First-principles data

We ran B3LYP-D4/C-PCM on the second transition state in the aqueous cleavage of the Si-N bond of Si(NH2)2(OH)-N(SiH3)2 (a cluster model of silicon nitride) by HF with H3O⁺ (3 further explicit waters, etchant at 1 mol/L, its parts already together, associative path; at this point: 2 H transfers) and found that its Si-N distance (bond to the leaving group) is 1.756 Å and its magnitude of the imaginary frequency is 169 cm-1.

We ran RPBE//r2SCAN+rVV10 on the reaction H2O → OH* + H* (dissociative adsorption) on Ru(0001), with a quarter layer of O in hcp hollows (2×2) (1.01 nm² cell) (remark: not checked against measurements) and found that its adsorption energy before reaction (negative if bound) is -0.34 eV, its reaction energy (from the separated reactants to the product) is 0.43 eV and its reaction energy (from the separated reactants to the product, at the best site found) is 0.16 eV.

When the gas-phase reaction AuMe3(CO) → AuMe3 + CO is calculated with ωB97M-V//PBE0-D3(BJ) (remark: this method missed its lab check), the bond dissociation enthalpy at 298 K is 93.4 kJ/mol, the Gibbs energy of reaction at 298 K and 1 bar is 46 kJ/mol, the Gibbs energy of reaction at 500 K and 1 bar is 13 kJ/mol and the Gibbs energy of reaction at 700 K and 1 bar is -19 kJ/mol.

When Tl-1212 CaCu2O7Sr2Tl (r²SCAN geometry) is calculated with HSE06, the mean Fermi velocity is 6.54 ×10⁵ m/s.

We ran r2SCAN+rVV10 on yttrium-doped TiO2 anatase with interstitial lithium (2 Y in place of Ti and 2 Li_int in 8 formula units) (most stable of the configurations tested, unstressed P-1 structure) (remark: not checked against measurements; the anatase cell is partly reconstructed) and found that its shortest lattice constant is 3.686 Å, its middle lattice constant is 3.820 Å, its longest lattice constant is 10.829 Å, its volume per formula unit is 37.70 Å³ and its largest displacement from an ideal site is 1.01 Å.

When an O atom (bonded to 3 In and 1 Ga; 3.05 Å from the defect) at an O vacancy holding one H (charge +1; as H on metal; the missing O was bonded to 3 In and 1 Ga; nearest metals In at 2.1 Å, Ga at 2.1 Å, In at 2.4 Å, In at 2.6 Å and In at 3.3 Å) in indium gallium oxide (amorphous, 2 In per 1 Ga) is calculated with r2SCAN (remark: such values missed their lab check; a learned potential made the glass), the quadrupole coupling C_Q of ¹⁷O is 2.07 MHz and the field-gradient asymmetry η is 0.32.

When an In atom (neighbours O at 2.07, 2.09, 2.10, 2.19, 2.27 and 2.52 Å; nearest metal Zn at 3.03 Å; 4.99 Å from the defect) at an O vacancy (charge +1; the missing O was bonded to 1 In, 1 Ga and 2 Zn; nearest metals Ga at 1.7 Å, Zn at 2.3 Å, In at 2.4 Å, Zn at 2.5 Å and Zn at 3.3 Å) in amorphous phase of In-Ga-Zn-O with 4:1:1 cation stoichiometry is calculated with r2SCAN (remark: not checked against measurements; a learned potential made the glass; it may ionize in a larger cell; this method's Ga and In couplings were 30 to 70% too small in two measured radicals; the isotropic part lacks core polarization; this form is never the stable one in HSE06), the isotropic ¹¹⁵In hyperfine coupling is 156 MHz, the principal ¹¹⁵In hyperfine value (smallest in size) is 152 MHz, the principal ¹¹⁵In hyperfine value (middle in size) is 152 MHz and the principal ¹¹⁵In hyperfine value (largest in size) is 163 MHz.

We ran r2SCAN on a C_i center in monoclinic gallium oxide (lowest-energy configuration for each charge state) (remark: not checked against measurements) and found that its relaxation volume (charge +4, Fermi level at the valence band top) is 13.3 Å³, its relaxation volume (charge +4, Fermi level at the conduction band bottom) is 42.2 Å³, its slope of the formation energy with tensile biaxial strain in the (001) plane (charge +4, Fermi level at the valence band top) is -110 meV/% and its slope of the formation energy with tensile strain under uniaxial stress along [100] (charge +4, Fermi level at the valence band top) is 64 meV/%.

We ran RPBE//r2SCAN+rVV10 on the etch step *Hf + *OH + HF(g) + NH3(g) → *Hf-F + H2O(g) + NH3(g) (HF turning OH into H2O, with NH3 as the proton's relay) on hydroxylated m-HfO2(-111) (2.3 terminal OH/nm², 2.3 bridging OH/nm², 2.3 H2O/nm²) (1.31 nm^2 surface supercell) (remark: not checked against measurements; a higher saddle may lie on the way; the saddle covers only a later part of the step) and found that its activation barrier (from the start of the path) is 0.03 eV and its transition-state energy (relative to the separated reactants) is -1.04 eV.

When the band of the bend of NH bonded to two Si (the 4th highest in wavenumber of 4 such; one mode per cell) at the reacting site after the step N-H* + Si(nPr)Cl3 → N-Si(nPr)Cl2* + HCl on β-Si3N4(0001) with 6.0 NH2/nm² and 6.0 NH/nm² (supercell cross-section 1.5 nm²) is calculated with PBEsol (remark: not checked against measurements; the product may have lower forms), the infrared intensity (per cell, field normal to the surface) is 1.2 km/mol.

When the removal of one surface atom as AuBr(g) on Br-adsorbed Au(100) (θ = 17.8 Br/nm², initially adsorbate-free surface) (1.34 nm^2 surface supercell) is calculated with RPBE//r2SCAN+rVV10 (remark: not checked against measurements; a rebuilt layer, which a real surface needn't reach; an upper bound), the removal energy (at the easiest site found, with any ligands taken from the surface) is 0.10 eV.

When the C_Si-C_Si complex in 4H-silicon carbide (4H polytype, charge +2, C1 symmetry, local vibrational mode: the highest of 4 found about its light atoms, mainly a stretch of C-C) is calculated with r2SCAN (remark: the structure may be metastable in r2SCAN; the structure changed as it relaxed; further local modes may be missing), the isotope shift of the harmonic wavenumber (¹³C in place of ¹²C at both of the defect's C) is -21.8 cm-1 and the isotope shift of the harmonic wavenumber (¹³C in place of ¹²C at a C 1.50 Å from the defect's C) is -16.4 cm-1.

When a Cl atom (in AlCl2; bonded to Al; accepting an H bond from O; one of 2 alike) of the adsorbed product of the step O-H* + AlCl3 → O-AlCl2* + HCl on hydroxyl-covered (0001) face of alpha-Al2O3 bearing 15.3 bridged OH groups per square nanometre (at a coverage of 0.73/nm²) is calculated with r2SCAN+rVV10 (remark: the product may have lower forms), the bond length Cl-Al is 2.29 Å, the hydrogen-bond length from H to its acceptor (accepted from O) is 2.15 Å and the height above the adsorbate-free surface's top heavy atom is 2.6 Å.

We ran ωB97X-D3(BJ) on the transition state of the gas-phase ligand exchange Rh(acac)(cod) + SiH2Cl2 → Rh(cod)Cl + SiH2ClOC(CH3)(CHC(CH3)(O)) (singlet path; acac: acetylacetonate, cod: 1,5-cyclooctadiene) and found that its magnitude of the imaginary frequency is 120 cm-1 and its total Hirshfeld charge on the first reactant's atoms is 0.26 e.

We ran DD-r2SCAN on the O_i-O_i complex in monoclinic zirconia (lowest-energy configuration for each charge state) (remark: not checked against measurements) and found that its transition level above valence band (+2/+1) is 1.46 eV, its pressure coefficient of the transition level's height above the valence band (+2/+1) is 8 meV/GPa and its pressure coefficient of the transition level's depth below the conduction band (+2/+1) is -6 meV/GPa.

We ran r2SCAN-D4//ωB97X-D3(BJ) on the unimolecular decomposition of MnF3(g) to MnF2(g) and F(g) (remark: not checked against measurements) and found that its bond dissociation energy at 0 K is 3.61 eV.

When gaseous AlH2(SH) (name: dihydrido(sulfanyl)aluminium) is calculated with ωB97M-V without VV10//ωB97X-D3(BJ) (remark: not checked against measurements), the mean static electronic polarizability is 7.70 Å³.

We ran harmonic transition-state theory on r2SCAN+rVV10//rev-vdW-DF2 on the reaction PO* → O* + P* on Co/Si-terminated CoSi(100) (remark: the same calculation in rev-vdW-DF2 missed its lab check on barriers; the energy of spin polarization is rev-vdW-DF2's; the slab's lower magnetic state isn't used) and found that its log10 of the forward rate constant in s⁻¹ (200 °C) is 9.8, its log10 of the forward rate constant in s⁻¹ (300 °C) is 10.4, its log10 of the forward rate constant in s⁻¹ (400 °C) is 10.8 and its log10 of the backward rate constant in s⁻¹ (300 °C, per site at unit coverages) is 8.4.

We ran r2SCAN-D4//ωB97X-D3(BJ) on the gas-phase dissociative electron attachment e⁻ + RuF2(OH) → RuF2⁻ + OH (remark: not checked against measurements) and found that its thermochemical threshold energy at 0 K is 0.80 eV.

When the fluorine-on-oxygen substitutional defect in amorphous indium-gallium-zinc oxide (In:Ga:Zn molar ratio of 1:3:2) (site: O, original bonds: O–Ga 1.82 Å, O–Ga 1.83 Å, O–Zn 1.99 Å) is calculated with HSE06 (remark: a learned potential made the glass; not checked against measurements; one site in one model), the reaction energy of filling the O vacancy (negative if favourable) (from ½F2, charge 0 when empty and +1 when filled, Fermi level at the conduction band minimum) is -3.56 eV and the reaction energy of filling the O vacancy (negative if favourable) (from ½F2, charge +2 when empty and +1 when filled, Fermi level at the conduction band minimum) is -5.42 eV.

When a single Ta adatom on TiN(111), with a full layer of NH in the places of the next N is calculated with rev-vdW-DF2 (remark: the same calculation in r2SCAN+rVV10 missed its lab check on barriers; the adatom is metastable, as it's lower once it enters or rearranges the surface; it may sink or react before it hops; it has partly or wholly broken a bond of the surface; an idealized termination), the hopping diffusion barrier in the second easiest direction is 1.738 eV.

When the gas-phase dissociative electron attachment e⁻ + RuCpMe(CO) → RuCpMe⁻ + CO is calculated with r2SCAN-D4//ωB97X-D3(BJ) (remark: not checked against measurements; a ground state's spin is unsure), the thermochemical threshold energy at 0 K is 1.91 eV.

When gaseous cyclo[C(CH3)(SiH3)CHCHCHCH] (10 Pa in 100 Pa N2) is calculated with unimolecular rate theory on PBE0-D3(BJ) (remark: the same calculation in ωB97M-V missed its lab check on main-group rates; faster routes may be missing), the log10 of an upper bound on the total one-step unimolecular decomposition rate in s⁻¹ (100 °C) is -17.3, the log10 of an upper bound on the total one-step unimolecular decomposition rate in s⁻¹ (200 °C) is -9.6, the log10 of an upper bound on the total one-step unimolecular decomposition rate in s⁻¹ (300 °C) is -4.6, the log10 of an upper bound on the total one-step unimolecular decomposition rate in s⁻¹ (400 °C) is -1.1 and the temperature at which an upper bound on the total one-step unimolecular decomposition rate reaches 0.01 s⁻¹ is 370 °C.

When intermetallic BaPt2Ga2 (P21/c, #14) (r2SCAN-relaxed structure, b < c < a) is calculated with PBEsol + Boltzmann transport with a constant mean free path (remark: not checked against measurements), the transverse orbital magnetoresistance Δρ/ρ (averaged over three axes, with field times mean free path at 100 T nm) is 3.2 %, the transverse orbital magnetoresistance Δρ/ρ (averaged over three axes, with field times mean free path at 1000 T nm) is 80 %, the longitudinal orbital magnetoresistance Δρ/ρ (averaged over three axes, with field times mean free path at 100 T nm) is 1.5 % and the longitudinal orbital magnetoresistance Δρ/ρ (averaged over three axes, with field times mean free path at 1000 T nm) is 28 %.